Relaxed structures from a DFT study of an O vacancy near the interface of amorphous HfO2 on amorphous SiO2

They can include metastable forms and reference structures, such as a clean host or a free molecule. Learned potentials proposed many of the starting structures, and made any amorphous part.

A reaction's end (HHf40O149Si35, charge +1), relaxed in r2SCAN:
225
Lattice="11 0 0 0 11 0 0 0 24.3671" pbc="T T T"
O 1.492 9.581 0.099
Hf 3.222 10.805 0.142
Si 8.049 2.315 0.258
O 6.943 3.53 0.266
Hf 7.972 7.213 0.302
O 1.327 3.271 0.547
Hf 4.49 7.619 0.893
O 7.16 1.113 0.982
O 9.376 2.737 1.123
Hf 10.674 4.6 1.139
O 1.81 0.574 1.377
O 9.035 8.567 1.394
O 8.776 5.699 1.494
O 6.333 7.996 1.458
Hf 0.05 10.657 1.474
Hf 7.434 9.997 1.571
O 4.186 0.865 1.699
O 3.377 9.136 1.844
Hf 2.571 2.322 2.042
O 9.15 0.014 2.118
O 0.752 5.84 2.246
O 3.634 6.609 2.425
O 4.353 3.386 2.503
O 0.41 8.99 2.627
Hf 5.806 1.881 2.693
O 5.894 10.694 2.911
O 7.456 3.005 3.015
O 0.156 1.172 3.063
Hf 9.288 1.843 3.179
O 9.938 4.077 3.243
Hf 1.844 7.576 3.154
O 1.563 3.413 3.341
Hf 8.036 4.95 3.322
Hf 9.525 8.316 3.398
O 7.703 9.135 3.412
Hf 3.8 10.419 3.422
Hf 4.197 5.11 3.74
O 6.141 5.547 3.716
O 2.736 1.072 3.843
Hf 0.493 4.996 4.304
O 8.575 6.698 4.315
O 8.18 0.612 4.398
O 0.117 7.148 4.374
O 2.83 8.746 4.438
O 2.337 5.929 4.535
O 5.474 1.633 4.615
Hf 1.216 1.906 4.936
Hf 6.709 10.094 4.884
O 10.079 2.272 5.177
O 4.705 10.165 5.178
O 3.971 3.841 5.303
O 9.521 9.134 5.287
O 7.794 4.46 5.478
O 6.211 8.159 5.473
O 4.566 6.256 5.597
O 0.395 0.141 5.717
O 1.361 3.835 5.762
Hf 6.631 6.22 5.803
O 10.305 5.3 5.992
Hf 9.288 0.314 6.08
Hf 4.173 8.361 6.139
Hf 9.942 7.294 6.178
Hf 4.527 2.15 6.312
O 2.503 1.62 6.586
Hf 9.243 3.585 6.613
Hf 2.816 5.119 6.583
O 7.385 10.609 6.708
O 8.448 1.822 7.148
O 8.177 6.843 7.077
O 0.537 8.008 7.153
O 2.845 9.717 7.333
Hf 0.885 10.048 7.277
O 3.166 7.013 7.397
O 4.974 0.524 7.512
O 5.978 2.866 7.558
O 9.857 10.318 7.778
O 3.49 3.671 7.912
O 5.139 8.716 7.893
O 0.044 3.057 7.963
O 1.323 5.462 8.03
O 5.942 5.781 8.001
Hf 6.843 0.972 8.229
Hf 1.879 2.238 8.464
O 8.867 4.266 8.475
O 0.939 0.471 8.704
Hf 1.733 7.376 8.804
Hf 4.09 10.328 8.935
Hf 7.871 6.053 8.958
Hf 5.183 3.986 9.2
Hf 10.875 4.622 9.248
O 9.86 6.484 9.289
O 3.386 1.268 9.449
Hf 4.967 7.364 9.359
O 3.245 8.467 9.646
O 0.485 8.929 9.583
O 6.153 10.437 9.595
O 8.489 1.127 9.66
O 6.992 7.596 9.832
Hf 10.137 10.81 9.751
O 3.845 5.773 9.865
O 6.025 2.199 10.013
O 6.919 4.636 10.167
O 1.42 3.504 10.256
O 1.123 6.245 10.5
Hf 7.997 2.908 10.601
O 9.108 9.283 10.674
O 4.037 3.627 10.947
O 9.867 3.697 10.89
Hf 10.451 7.684 10.906
Hf 7.101 9.364 11.023
O 10.881 0.894 11.166
O 3.9 10.571 11.226
O 5.161 8.333 11.297
Hf 4.174 1.66 11.361
Hf 2.632 5.04 11.408
Hf 0.293 2.622 11.904
O 8.987 6.685 11.92
Si 4.195 9.307 12.191
O 7.353 10.909 12.192
O 2.392 1.918 12.343
O 7.835 2.452 12.464
O 0.398 7.903 12.581
O 5.4 1.579 12.864
O 3.535 5.915 12.915
O 1.052 4.356 12.975
O 7.282 8.259 13.03
O 2.943 8.702 13.012
Si 6.958 1.208 13.057
Si 8.415 7.097 13.353
O 5.211 9.768 13.403
O 0.332 1.915 13.781
Si 1.869 1.468 13.854
O 2.045 10.899 14
Si 0.087 7.635 14.132
O 9.643 4.185 14.223
O 7.723 5.908 14.196
Si 6.146 8.701 14.171
Si 4.323 6.052 14.308
O 9.487 7.838 14.324
Si 0.243 4.587 14.419
O 5.346 7.328 14.388
Si 2.329 9.378 14.368
O 7.273 0.971 14.621
O 5.071 4.63 14.573
O 0.451 6.167 14.655
O 2.768 2.263 14.912
O 0.988 8.696 14.938
Si 8.421 4.783 15.142
O 6.96 9.433 15.366
O 3.39 6.291 15.632
O 3.393 9.334 15.587
O 0.65 3.899 15.827
O 7.212 3.871 15.777
Si 7.507 10.931 15.811
Si 5.583 3.97 15.97
O 9.052 0.06 16.29
O 4.874 2.546 16.338
Si 3.317 2.091 16.421
O 9.239 5.432 16.384
O 2.996 0.581 16.88
O 0.16 1.516 16.985
Si 3.257 10.011 17.046
O 6.67 0.355 17.128
Si 4.106 6.276 17.091
Si 0.777 3.029 17.179
O 5.035 4.938 17.177
O 5.162 7.49 17.282
O 2.386 2.971 17.429
Si 9.798 0.807 17.524
O 7.57 6.767 17.77
O 4.606 9.912 17.847
Si 8.889 5.893 17.883
O 2.236 9.149 17.97
O 2.98 6.536 18.234
O 8.954 1.998 18.277
Si 6.01 10.464 18.284
Si 6.358 7.589 18.364
O 10.997 3.619 18.495
O 10.068 6.777 18.538
O 6.865 9.113 18.566
O 10.021 10.68 18.669
O 8.568 4.589 18.777
Si 2.519 7.909 18.983
Si 9.496 3.31 19.082
O 5.732 0.335 19.604
O 5.87 6.943 19.776
O 1.177 7.674 19.803
Si 10.611 7.359 19.936
O 3.649 8.304 20.128
Si 9.554 10.313 20.172
O 9.874 8.742 20.386
O 8.007 10.585 20.54
O 9.371 3.107 20.698
Si 6.71 0.479 20.865
Si 4.767 7.356 20.874
O 6.981 2.049 21.038
O 10.446 6.245 21.11
O 10.297 0.336 21.186
O 4.001 6.058 21.457
H 3.117 9.506 21.526
Si 8.133 2.947 21.724
O 5.537 8.232 22.019
O 7.476 4.356 22.213
O 5.979 10.87 22.19
O 2.779 9.653 22.428
Si 0.058 0.404 22.604
O 0.841 1.874 22.595
O 2.429 4.158 22.699
Si 10.505 6.663 22.681
O 0.654 7.846 22.729
Si 3.683 5.22 22.825
Si 1.181 9.364 22.874
Si 5.985 9.462 22.978
O 8.541 2.138 23.086
O 4.927 4.197 23.073
O 9.074 7.253 23.079
Si 1.92 2.778 23.414
Si 6.442 4.557 23.465
O 10.805 5.454 23.736
O 3.112 1.733 23.819
O 7.33 9.269 23.856
O 10.32 0.235 24.035
O 6.423 6.059 24.045
O 3.579 6.351 23.987
O 4.818 9.514 24.146

A reaction's end (HHf40O149Si35, charge +1), relaxed in HSE06:
225
Lattice="11 0 0 0 11 0 0 0 24.3671" pbc="T T T"
Si 8.177 2.187 0.07
Hf 8.043 7.258 0.16
Hf 3.367 10.84 0.202
O 0.645 8.841 0.401
O 7.281 0.967 0.567
O 1.332 3.218 0.604
Hf 4.287 7.698 0.809
O 9.403 2.676 1.017
O 1.68 0.287 1.214
Hf 10.574 4.554 1.163
O 6.209 7.939 1.194
O 8.949 8.631 1.427
Hf 10.869 10.421 1.383
O 8.729 5.706 1.489
Hf 7.27 10.01 1.454
O 3.986 1.005 1.789
O 3.434 9.312 1.852
O 9.037 0.036 2.097
Hf 2.166 2.088 2.169
O 0.634 5.822 2.282
O 3.438 6.734 2.413
O 4.11 3.412 2.599
Hf 5.579 2.001 2.836
O 7.372 2.936 2.834
O 0.177 1.319 2.899
O 0.221 9.081 2.942
O 5.821 10.868 2.912
Hf 9.249 1.813 3.131
O 9.807 4.042 3.22
Hf 7.91 4.912 3.242
Hf 1.637 7.595 3.232
O 7.494 9.142 3.329
Hf 9.318 8.316 3.433
O 1.442 3.411 3.469
Hf 3.706 10.431 3.494
O 5.998 5.476 3.635
Hf 4.016 5.156 3.688
O 2.554 0.989 3.956
Hf 0.366 4.97 4.337
O 8.335 6.67 4.29
O 8.162 0.613 4.41
O 10.904 7.098 4.403
O 2.767 8.758 4.44
O 2.183 5.975 4.572
O 5.357 1.749 4.721
Hf 6.665 10.129 4.865
Hf 1.127 1.958 5.082
O 10.018 2.294 5.185
O 4.676 10.183 5.197
O 3.881 3.923 5.338
O 9.284 9.097 5.333
O 7.68 4.406 5.397
O 4.494 6.325 5.549
O 6.157 8.197 5.482
Hf 6.569 6.255 5.663
O 0.296 0.15 5.766
O 1.271 3.892 5.841
O 10.174 5.294 6.017
Hf 9.204 0.324 6.123
Hf 9.851 7.298 6.228
Hf 4.127 8.391 6.154
Hf 4.436 2.272 6.434
Hf 9.101 3.607 6.598
Hf 2.748 5.166 6.598
O 2.425 1.674 6.669
O 7.295 10.657 6.717
O 8.059 6.775 7.045
O 0.47 8.031 7.14
O 8.38 1.835 7.171
Hf 0.812 10.066 7.334
O 3.146 7.034 7.435
O 2.771 9.739 7.359
O 4.891 0.589 7.546
O 5.932 2.92 7.643
O 9.783 10.329 7.815
O 5.075 8.765 7.908
O 10.993 3.067 8.011
O 3.438 3.71 7.95
O 1.263 5.51 8.044
O 5.828 5.798 8.108
Hf 6.768 0.993 8.251
O 8.799 4.28 8.477
Hf 1.815 2.269 8.56
O 0.868 0.497 8.753
Hf 1.69 7.409 8.815
Hf 7.786 6.058 8.955
Hf 4.027 10.358 8.962
Hf 10.813 4.653 9.245
O 9.791 6.519 9.247
Hf 5.118 4.047 9.279
Hf 4.913 7.392 9.357
O 3.334 1.295 9.518
O 0.437 8.953 9.559
O 6.096 10.47 9.603
O 8.424 1.156 9.672
O 3.192 8.506 9.666
O 6.942 7.63 9.814
Hf 10.066 10.859 9.782
O 3.793 5.815 9.936
O 5.963 2.233 10.086
O 6.885 4.656 10.211
O 1.381 3.558 10.279
O 1.067 6.289 10.507
Hf 7.96 2.934 10.622
O 9.062 9.303 10.668
O 9.833 3.724 10.895
Hf 10.402 7.706 10.885
O 3.986 3.666 11.028
Hf 7.05 9.375 11.015
O 10.807 0.935 11.204
O 5.122 8.357 11.301
O 3.904 10.606 11.274
Hf 4.2 1.689 11.412
Hf 2.6 5.099 11.478
Hf 0.273 2.659 11.91
O 8.961 6.672 11.883
Si 4.175 9.325 12.219
O 7.337 10.902 12.196
O 2.369 1.929 12.352
O 7.847 2.447 12.476
O 0.334 7.948 12.568
O 5.43 1.574 12.929
O 1.037 4.411 12.944
O 3.517 5.931 13.02
O 7.239 8.219 12.986
O 2.902 8.728 13.005
Si 6.992 1.198 13.083
Si 8.381 7.071 13.311
O 5.202 9.746 13.433
Si 1.84 1.458 13.846
O 0.341 2.021 13.809
O 1.843 10.878 13.916
O 7.712 5.869 14.146
Si 0.031 7.648 14.112
Si 6.168 8.693 14.174
O 9.664 4.197 14.287
O 9.43 7.819 14.294
Si 2.23 9.399 14.336
Si 0.259 4.611 14.403
Si 4.335 6.067 14.399
O 5.368 7.338 14.476
O 7.434 0.935 14.616
O 5.085 4.642 14.633
O 0.429 6.19 14.627
O 2.844 2.087 14.918
O 0.922 8.69 14.941
Si 8.428 4.82 15.158
O 7.075 9.408 15.308
O 3.304 9.414 15.526
O 0.782 3.937 15.767
O 7.25 3.892 15.806
O 3.456 6.301 15.757
Si 7.723 10.859 15.761
Si 5.625 3.946 15.998
O 9.296 10.916 16.201
O 4.988 2.476 16.29
Si 3.44 2.015 16.414
O 9.191 5.565 16.378
O 0.371 1.486 16.834
O 3.112 0.57 17.033
Si 3.369 9.989 17.021
O 6.998 0.271 17.14
Si 0.954 3.008 17.064
O 5.048 4.841 17.242
Si 4.137 6.192 17.228
O 2.546 2.996 17.347
Si 10.036 0.74 17.392
O 4.871 9.862 17.471
O 5.197 7.364 17.56
Si 8.948 5.881 17.933
O 9.137 1.962 18.011
O 2.445 9.111 18.008
O 7.572 6.634 18.075
Si 6.165 10.39 18.177
O 2.986 6.456 18.341
O 0.183 3.572 18.381
O 10.132 6.771 18.556
Si 6.396 7.526 18.62
O 8.745 4.488 18.721
O 6.926 9.049 18.658
O 10.341 10.764 18.663
Si 9.687 3.213 18.874
Si 2.608 7.88 19.054
O 5.816 0.305 19.457
O 1.232 7.687 19.824
Si 10.676 7.363 19.953
O 5.977 7.048 20.114
Si 9.788 10.359 20.132
O 3.719 8.319 20.169
O 9.958 8.773 20.346
O 8.238 10.756 20.306
O 9.601 2.852 20.466
Si 6.844 0.452 20.671
O 7.087 2.019 20.945
O 10.465 6.236 21.104
Si 4.742 7.452 21.077
O 10.517 0.249 21.294
Si 8.338 2.871 21.44
O 3.94 6.156 21.593
O 7.787 4.293 21.879
O 6.21 10.803 21.99
O 5.351 8.322 22.328
H 1.1 9.531 22.334
Si 10.489 1.108 22.648
O 0.619 2.254 22.603
O 5.178 4.168 22.717
Si 10.675 6.374 22.711
O 8.949 2.013 22.818
O 2.587 4.112 22.793
Si 3.865 5.128 22.848
O 1.15 7.05 22.922
Si 6.114 9.582 23.013
Si 6.703 4.511 23.087
O 9.507 7.317 23.256
Si 1.9 2.803 23.447
Si 1.421 8.569 23.401
O 2.939 1.562 23.617
O 10.613 5.032 23.629
O 6.833 5.993 23.609
O 7.511 9.207 23.727
O 3.011 8.862 23.754
O 10.388 0.255 23.96
O 7.171 3.414 24.193
O 3.918 6.027 24.178
O 5.273 10.101 24.322

A reaction's end (HHf40O149Si35, charge +1), relaxed in HSE06:
225
Lattice="11 0 0 0 11 0 0 0 24.3671" pbc="T T T"
H 10.676 8.286 0.002
O 7.01 3.768 0.052
Si 7.907 2.418 0.177
Hf 8.001 7.33 0.168
O 0.498 8.767 0.28
Hf 3.441 10.933 0.269
O 1.193 3.157 0.506
Hf 4.259 7.748 0.781
O 6.901 1.341 0.928
O 1.592 0.208 1.002
O 9.235 2.836 1.062
Hf 10.583 4.61 1.12
O 6.192 7.952 1.186
Hf 10.679 10.517 1.339
O 8.999 8.772 1.39
O 8.743 5.856 1.511
Hf 7.19 10.09 1.482
O 8.869 0.208 1.948
O 3.425 9.349 1.876
O 3.866 1.02 1.954
Hf 1.952 1.97 2.091
O 0.682 5.813 2.26
O 3.482 6.785 2.397
O 0.049 1.258 2.63
O 4.338 3.573 2.564
Hf 5.624 2.05 2.715
O 0.242 9.104 2.819
O 5.78 10.817 2.906
O 7.374 3.061 3.022
Hf 9.179 1.929 3.106
O 9.826 4.118 3.216
Hf 1.69 7.639 3.232
Hf 7.944 5.02 3.281
O 7.53 9.165 3.301
O 1.383 3.32 3.436
Hf 9.362 8.336 3.407
Hf 3.703 10.482 3.54
Hf 4.121 5.22 3.679
O 6.075 5.653 3.708
O 2.358 0.906 3.926
Hf 0.426 4.987 4.302
O 8.184 0.631 4.368
O 8.437 6.73 4.356
O 10.976 7.136 4.364
O 2.244 5.98 4.529
O 2.77 8.777 4.471
O 5.299 1.697 4.633
Hf 6.663 10.151 4.846
O 10.058 2.32 5.129
Hf 1.171 1.994 5.151
O 4.681 10.207 5.236
O 3.963 3.964 5.326
O 9.363 9.146 5.281
O 7.709 4.487 5.457
O 6.184 8.232 5.493
O 4.506 6.37 5.593
O 0.321 0.195 5.794
O 1.349 3.936 5.814
Hf 6.582 6.289 5.766
O 10.235 5.317 5.983
Hf 9.229 0.343 6.087
Hf 9.884 7.315 6.184
Hf 4.147 8.425 6.174
Hf 4.51 2.29 6.382
Hf 9.147 3.639 6.587
Hf 2.816 5.198 6.588
O 2.498 1.706 6.669
O 7.316 10.692 6.683
O 8.427 1.86 7.141
O 8.127 6.852 7.077
O 0.496 8.051 7.128
Hf 0.823 10.084 7.348
O 2.786 9.758 7.379
O 3.208 7.051 7.487
O 4.92 0.624 7.555
O 5.986 2.938 7.617
O 9.795 10.361 7.809
O 3.485 3.742 7.947
O 5.106 8.805 7.915
O 0.057 3.094 7.977
O 1.303 5.537 8.026
O 5.898 5.828 8.053
Hf 6.805 1.016 8.238
O 8.859 4.321 8.453
Hf 1.87 2.294 8.567
O 0.897 0.531 8.753
Hf 1.709 7.434 8.806
Hf 7.847 6.096 8.97
Hf 4.065 10.381 8.968
Hf 10.865 4.676 9.23
Hf 5.155 4.05 9.275
O 9.854 6.541 9.261
Hf 4.932 7.407 9.343
O 3.366 1.319 9.531
O 0.461 8.983 9.564
O 6.135 10.498 9.596
O 8.456 1.187 9.656
O 3.216 8.519 9.675
O 6.962 7.658 9.796
Hf 10.092 10.883 9.782
O 3.867 5.812 9.961
O 5.994 2.26 10.073
O 6.922 4.68 10.186
O 1.412 3.575 10.287
O 1.122 6.299 10.493
Hf 7.988 2.954 10.614
O 9.102 9.32 10.683
O 9.86 3.752 10.88
Hf 10.441 7.717 10.898
O 4.006 3.673 11.037
Hf 7.079 9.39 11.006
O 10.82 0.967 11.204
O 5.145 8.372 11.282
O 3.923 10.62 11.268
Hf 4.194 1.703 11.437
Hf 2.631 5.119 11.486
O 8.959 6.672 11.819
Hf 0.283 2.692 11.92
Si 4.192 9.33 12.204
O 7.361 10.926 12.171
O 2.37 1.925 12.385
O 7.873 2.47 12.465
O 0.38 7.8 12.596
O 5.455 1.595 12.919
O 1.031 4.404 13.011
O 7.268 8.214 12.952
O 2.919 8.739 12.994
Si 7.017 1.217 13.063
O 3.494 5.95 13.051
Si 8.383 7.032 13.262
O 5.229 9.748 13.41
O 0.312 2.027 13.813
Si 1.793 1.418 13.855
O 1.74 10.834 13.863
O 7.682 5.813 14.044
Si 0.053 7.557 14.148
Si 6.191 8.682 14.136
O 9.444 7.73 14.267
Si 2.216 9.389 14.321
O 9.648 4.201 14.366
Si 4.342 6.075 14.416
O 5.391 7.329 14.43
Si 0.254 4.556 14.49
O 7.455 0.939 14.587
O 5.046 4.626 14.627
O 0.443 6.132 14.758
O 0.941 8.634 14.939
O 2.787 1.97 14.969
Si 8.353 4.816 15.142
O 7.096 9.389 15.265
O 3.297 9.475 15.504
O 7.207 3.821 15.732
Si 7.702 10.851 15.727
O 3.541 6.349 15.815
O 0.71 3.862 15.877
Si 5.595 3.885 15.967
O 4.965 2.418 16.235
O 9.258 10.888 16.19
Si 3.433 1.957 16.445
O 8.905 5.664 16.403
O 0.364 1.38 16.864
Si 3.391 9.94 17.037
O 6.882 0.248 17.053
O 3.229 0.525 17.133
Si 0.928 2.901 17.153
O 5.035 4.733 17.245
Si 4.284 6.176 17.255
Si 10.049 0.594 17.42
O 2.531 2.922 17.381
O 5.522 7.181 17.494
O 4.864 9.645 17.541
Si 8.938 5.697 18.006
O 2.404 9.087 17.981
Si 6.191 10.283 18.12
O 9.182 1.714 18.225
O 3.208 6.534 18.408
O 0.198 3.363 18.53
O 10.287 6.422 18.502
O 7.099 9.001 18.507
O 8.745 4.223 18.607
O 10.36 10.475 18.55
O 7.75 6.51 18.657
Si 6.532 7.501 18.704
Si 9.692 3.017 19.042
Si 2.609 7.901 19.066
O 5.892 0.136 19.443
O 1.213 7.578 19.735
Si 10.679 7.176 19.866
Si 9.836 10.131 20.044
O 5.882 7.28 20.169
O 9.841 8.525 20.192
O 3.578 8.444 20.269
O 8.351 10.672 20.378
Si 6.934 0.385 20.633
O 9.563 2.819 20.657
O 7.102 1.965 20.798
O 10.453 6.165 21.127
Si 4.629 7.561 21.129
O 10.819 10.862 21.107
Si 8.238 2.782 21.594
O 3.85 6.22 21.576
O 7.658 4.252 21.903
O 6.233 10.791 21.962
O 5.226 8.376 22.44
Si 0.388 0.153 22.588
O 1.071 1.669 22.57
O 1.078 7.545 22.564
O 5.108 4.283 22.742
Si 10.743 6.572 22.66
O 2.518 4.096 22.752
Si 3.761 5.177 22.825
O 8.428 2.048 23.043
Si 6.106 9.619 23.019
Si 6.633 4.644 23.096
Si 1.41 8.988 23.238
O 9.59 7.471 23.342
Si 1.982 2.719 23.44
O 6.848 6.184 23.439
O 10.848 5.314 23.681
O 7.499 9.265 23.747
O 10.339 0.065 23.804
O 2.953 9.042 23.77
O 3.225 1.792 23.923
O 3.765 6.117 24.137
O 5.319 10.175 24.357
